Calculated properties

| Formula | Space group | Theory | Energy above hull [meV/atom] | Cohesive energy [eV/atom] | Density [g/cm³] |
|---|---|---|---|---|---|
| MoMn2P12 | C2/c | DFT (r2SCAN) | 11 | 3.87 | 4.42 |
| ordered Ba0.75Ca0.25O | Amm2, #38 | DFT (r2SCAN) | 103 | 5.22 | 5.34 |